Crystal & Case & Method & Remark & Result \\
\hline
a-In–Ga–Zn–O with cation ratio In:Ga:Zn = 4:2:3 & O atom (bonded to 1 In and 2 Ga; 3.14 Å from the defect) at interstitial H (charge -1; as a hydroxyl; nearest metals Ga at 2.3 Å, Zn at 2.5 Å, Zn at 2.5 Å, Zn at 2.5 Å and Ga at 2.6 Å) & r2SCAN & such values missed their lab check; a learned potential made the glass; it may ionize in a larger cell; metals trap two of the electrons, and in HSE06 such forms are almost never as stable as charge +1 & nuclear quadrupole coupling constant C_Q of ¹⁷O -4.22 MHz; quadrupolar asymmetry 0.60 \\
amorphous In-Ga-O with In:Ga = 1:5 & O atom (bonded to 3 Ga; to 4 Ga without the defect; 3.15 Å from the defect) at an O vacancy holding two H (charge 0; as two H on metals; the missing O was bonded to 1 In and 3 Ga; nearest metals Ga at 2.1 Å, Ga at 2.1 Å, In at 2.3 Å, Ga at 2.8 Å and In at 3.5 Å) & HSE06 on r²SCAN geometries & such values missed their lab check; a learned potential made the glass & nuclear quadrupole coupling constant C_Q of ¹⁷O 4.71 MHz \\
amorphous-phase InGaZnO4 & O atom (bonded to 1 In and 2 Zn; 3.50 Å from the defect) at an O vacancy (charge +2; the missing O was bonded to 2 In and 1 Zn; nearest metals Zn at 2.0 Å, In at 2.1 Å, In at 2.3 Å, Zn at 2.7 Å and Zn at 3.1 Å) & HSE06 on r²SCAN geometries & such values missed their lab check; a learned potential made the glass & nuclear quadrupole coupling constant C_Q of ¹⁷O 4.57 MHz \\
amorphous In-Ga-Zn oxide (In:Ga:Zn = 4:1:1) & O atom (bonded to 4 In; to 3 In without the defect; 2.97 Å from the defect) at interstitial H (charge -1; as H on metal; nearest metals Zn at 1.8 Å, In at 1.8 Å, In at 2.8 Å, Ga at 2.9 Å and In at 3.0 Å) & HSE06 on r²SCAN geometries & such values missed their lab check; a learned potential made the glass; usually not the lowest form at this charge & nuclear quadrupole coupling constant C_Q of ¹⁷O 5.39 MHz \\
a-In–Ga–Zn–O with cation ratio In:Ga:Zn = 3:2:1 & O atom (bonded to 3 Ga at 1.86 to 1.88 Å), defect-free, melt-quenched sample 2 & r²SCAN with semicore states & such values missed their lab check; a learned potential made the glass & nuclear quadrupole coupling constant C_Q of ¹⁷O 4.19 MHz \\
amorphous Ga-Zn-O with Ga:Zn = 5:1 & O atom (bonded to 2 Ga and 1 Zn; to 3 Ga and 1 Zn without the defect; 3.19 Å from the defect) at an O vacancy (charge 0; the missing O was bonded to 2 Ga and 2 Zn; nearest metals Zn at 1.6 Å, Ga at 1.6 Å, Zn at 2.2 Å, Ga at 2.3 Å and Ga at 3.2 Å) & LAK on r²SCAN geometries & such values missed their lab check; a learned potential made the glass & nuclear quadrupole coupling constant C_Q of ¹⁷O 4.90 MHz \\
amorphous In-Zn-O with In:Zn = 1:3 & O atom (bonded to 2 In and 2 Zn; 3.24 Å from the defect) at an O vacancy holding one H (charge +1; as H on metal; the missing O was bonded to 1 In and 3 Zn; nearest metals In at 1.9 Å, Zn at 2.0 Å, Zn at 2.0 Å, Zn at 2.3 Å and Zn at 3.4 Å) & HSE06 on r²SCAN geometries & such values missed their lab check; a learned potential made the glass; includes a lasting rearrangement of the glass & nuclear quadrupole coupling constant C_Q of ¹⁷O 3.04 MHz \\
a-In–Ga–Zn–O with cation ratio In:Ga:Zn = 1:1:4 & O atom (bonded to 1 In and 3 Zn at 1.92 to 2.19 Å), defect-free, melt-quenched sample 4 & r²SCAN with semicore states & such values missed their lab check; a learned potential made the glass & nuclear quadrupole coupling constant C_Q of ¹⁷O -2.29 MHz \\
a-In–Ga–Zn–O with cation ratio In:Ga:Zn = 1:3:2 & O atom (bonded to 2 Ga and 1 Zn; 2.78 Å from the defect) at an O vacancy holding one H (charge +1; as H on metal; the missing O was bonded to 2 Ga and 1 Zn; nearest metals Ga at 2.0 Å, Ga at 2.0 Å, Zn at 2.9 Å, Ga at 3.2 Å and Ga at 3.3 Å) & r2SCAN & such values missed their lab check; a learned potential made the glass & nuclear quadrupole coupling constant C_Q of ¹⁷O 5.06 MHz; quadrupolar asymmetry 0.41 \\
amorphous In-Zn-O with In:Zn = 1:1 & O atom (bonded to 2 In and 2 Zn at 1.95 to 2.49 Å), defect-free, melt-quenched sample 4 & LAK on r²SCAN geometries & such values missed their lab check; a learned potential made the glass & nuclear quadrupole coupling constant C_Q of ¹⁷O -2.73 MHz \\
a-In–Ga–Zn–O with cation ratio In:Ga:Zn = 1:2:1 & O atom (bonded to 3 Ga; 3.84 Å from the defect) at interstitial H (charge -1; as a hydroxyl; nearest metals Ga at 2.3 Å, In at 2.4 Å, Ga at 2.6 Å, Zn at 2.6 Å and In at 2.6 Å) & r2SCAN & such values missed their lab check; a learned potential made the glass; metals trap two of the electrons, and in HSE06 such forms are almost never as stable as charge +1; includes a lasting rearrangement of the glass & nuclear quadrupole coupling constant C_Q of ¹⁷O 4.29 MHz; quadrupolar asymmetry 0.47 \\
a-In–Ga–Zn–O with cation ratio In:Ga:Zn = 1:1:2 & O atom (bonded to 2 In and 1 Ga; 3.50 Å from the defect) at interstitial H (charge +1; as a hydroxyl; nearest metals Zn at 2.3 Å, Ga at 2.4 Å, Ga at 2.7 Å, Zn at 2.9 Å and Zn at 3.1 Å) & r2SCAN & such values missed their lab check; a learned potential made the glass; includes a lasting rearrangement of the glass & nuclear quadrupole coupling constant C_Q of ¹⁷O 6.04 MHz; quadrupolar asymmetry 0.61 \\
amorphous In-Ga-Zn oxide (In:Ga:Zn = 2:1:3) & O atom (bonded to 1 In, 1 Ga and 2 Zn; 2.72 Å from the defect) at interstitial H (charge -1; as a hydroxyl; nearest metals Zn at 2.4 Å, Zn at 2.5 Å, In at 2.6 Å, In at 2.6 Å and In at 2.7 Å) & r2SCAN & such values missed their lab check; a learned potential made the glass; metals trap two of the electrons, and in HSE06 such forms are almost never as stable as charge +1; includes a lasting rearrangement of the glass & nuclear quadrupole coupling constant C_Q of ¹⁷O 3.66 MHz; quadrupolar asymmetry 0.81 \\
a-In–Ga–Zn–O with cation ratio In:Ga:Zn = 2:1:1 & O atom (bonded to 2 In and 1 Ga; 3.11 Å from the defect) at interstitial H (charge +1; as a hydroxyl; nearest metals In at 2.5 Å, Ga at 2.7 Å, In at 2.7 Å, In at 2.8 Å and In at 3.1 Å) & HSE06 on r²SCAN geometries & such values missed their lab check; a learned potential made the glass & nuclear quadrupole coupling constant C_Q of ¹⁷O 4.58 MHz \\
amorphous In-Ga-Zn oxide (In:Ga:Zn = 5:1:3) & O atom (bonded to 1 In and 3 Zn; to 1 In and 2 Zn without the defect; 3.98 Å from the defect) at interstitial H (charge +1; as a hydroxyl; nearest metals Zn at 2.3 Å, In at 2.6 Å, In at 2.7 Å, In at 2.8 Å and In at 2.9 Å) & HSE06 on r²SCAN geometries & such values missed their lab check; a learned potential made the glass & nuclear quadrupole coupling constant C_Q of ¹⁷O -1.31 MHz \\
amorphous In-Zn-O with In:Zn = 5:1 & O atom (bonded to 4 In; 2.52 Å from the defect) at interstitial H (charge -1; as H on metal; nearest metals In at 2.0 Å, In at 2.0 Å, In at 2.7 Å, In at 3.1 Å and In at 3.2 Å) & LAK on r²SCAN geometries & such values missed their lab check; a learned potential made the glass; usually not the lowest form at this charge; includes a lasting rearrangement of the glass & nuclear quadrupole coupling constant C_Q of ¹⁷O -2.19 MHz \\
a-In–Ga–Zn–O with cation ratio In:Ga:Zn = 3:1:2 & O atom (bonded to 4 In at 2.08 to 2.27 Å), defect-free, melt-quenched sample 7 & r2SCAN & such values missed their lab check; a learned potential made the glass & nuclear quadrupole coupling constant C_Q of ¹⁷O 4.45 MHz; quadrupolar asymmetry 0.32 \\
amorphous Ga2O3 & O atom (bonded to 3 Ga at 1.85 to 2.09 Å), defect-free, quenched sample 1 & r2SCAN & such values missed their lab check; a learned potential made the glass & nuclear quadrupole coupling constant C_Q of ¹⁷O 5.02 MHz; quadrupolar asymmetry 0.42 \\
a-In–Ga–Zn–O with cation ratio In:Ga:Zn = 10:1:1 & O atom (bonded to 3 In at 2.01 to 2.14 Å), defect-free, melt-quenched sample 4 & r2SCAN & such values missed their lab check; a learned potential made the glass & nuclear quadrupole coupling constant C_Q of ¹⁷O 3.79 MHz; quadrupolar asymmetry 0.35 \\
amorphous In-Ga-Zn oxide (In:Ga:Zn = 1:3:6) & O atom (bonded to 2 Ga and 2 Zn at 1.85 to 2.13 Å), defect-free, quenched sample 1 & HSE06 on r²SCAN geometries & such values missed their lab check; a learned potential made the glass & nuclear quadrupole coupling constant C_Q of ¹⁷O -3.79 MHz \\
amorphous Ga-Zn oxide (Ga:Zn = 2:1) & O atom (bonded to 2 Ga and 1 Zn; 3.31 Å from the defect) at an O vacancy holding one H (charge -1; as H on metal; the missing O was bonded to 2 Ga and 1 Zn; nearest metals Ga at 1.4 Å, Zn at 1.5 Å, Ga at 2.1 Å, Zn at 3.1 Å and Ga at 3.3 Å) & HSE06 on r²SCAN geometries & such values missed their lab check; a learned potential made the glass; metals trap two of the electrons, and in HSE06 such forms are almost never as stable as charge +1 & nuclear quadrupole coupling constant C_Q of ¹⁷O 4.38 MHz \\
a-In–Ga–Zn–O with cation ratio In:Ga:Zn = 2:2:1 & O atom (bonded to 1 In, 1 Ga and 2 Zn; 3.01 Å from the defect) at interstitial H (charge -1; as H on metal; nearest metals Zn at 1.6 Å, In at 1.9 Å, In at 3.0 Å, Zn at 3.3 Å and Zn at 3.3 Å) & HSE06 on r²SCAN geometries & such values missed their lab check; a learned potential made the glass; usually not the lowest form at this charge; includes a lasting rearrangement of the glass & nuclear quadrupole coupling constant C_Q of ¹⁷O 2.94 MHz \\
amorphous In-Zn-O with In:Zn = 1:5 & O atom (bonded to 2 In and 2 Zn at 1.98 to 2.19 Å), defect-free, melt-quenched sample 2 & HSE06 on r²SCAN geometries & such values missed their lab check; a learned potential made the glass & nuclear quadrupole coupling constant C_Q of ¹⁷O -2.52 MHz \\
amorphous In-Ga oxide (In:Ga = 1:2) & O atom (bonded to 3 In and 1 Ga; 2.43 Å from the defect) at interstitial H (charge -1; as H on metal; nearest metals Ga at 1.8 Å, In at 1.9 Å, In at 2.7 Å, Ga at 2.9 Å and Ga at 3.4 Å) & LAK on r²SCAN geometries & such values missed their lab check; a learned potential made the glass; usually not the lowest form at this charge & nuclear quadrupole coupling constant C_Q of ¹⁷O 1.54 MHz \\
a-In–Ga–Zn–O with cation ratio In:Ga:Zn = 5:1:6 & O atom (bonded to 1 In and 3 Zn; 3.08 Å from the defect) at an O vacancy holding one H (charge +1; as H on metal; the missing O was bonded to 1 In, 1 Ga and 2 Zn; nearest metals Ga at 1.8 Å, Zn at 2.0 Å, In at 2.1 Å, Zn at 2.7 Å and Zn at 3.0 Å) & LAK on r²SCAN geometries & such values missed their lab check; a learned potential made the glass & nuclear quadrupole coupling constant C_Q of ¹⁷O 3.78 MHz \\